Computed values

PBEsol on HSE06 geometries run on alpha-Al₂O₃, Ca atom occupying an Al lattice site neighboring an O vacancy defect (Ca_Al–Vac_O), charge +2, spin 1/2, about C1 symmetry, nucleus: Ca with 8 O at 2.10 to 2.79 Å, part of the defect, 2.78 Å from the atom with the most spin finished: calcium-43 NQCC = -6.70 MHz, spin density integrated over the atom's Voronoi cell = 0.000 electrons